DFT results

α-cristobalite SiO2(101) with 4.9 single silanols per nm², band of the umbrella of CH3 bonded to N (4 modes per cell) at the reacting site after the step O-SiMe3* + SiH(NMe2)3 → O-SiH(NMe2)2* + SiMe3(NMe2) (earlier: SiMe3(NMe2) binds at O-H and loses NMe2 as HNMe2), 1.6 nm² cell by r²SCAN+rVV10 (remark: not checked against measurements; the product may have lower forms) -> infrared intensity I$_⊥$ (per cell, field perpendicular to the surface plane) 0.4 km/mol